Calculated properties

* Dy5 S5 Si1 in Cm: r2SCAN (remark: 4f moments left out) net magnetic moment μ 0.00 μ_B/atom
* MgCdZn2O4 in Pm: r2SCAN net magnetic moment μ 0.00 μ_B/atom
* Hg2 Sr1 in P6/mmm: r²SCAN+rVV10 net magnetic moment μ 0.00 μ_B/atom
* Pt5SnP in P4/mmm: r2SCAN net magnetic moment μ 0.00 μ_B/atom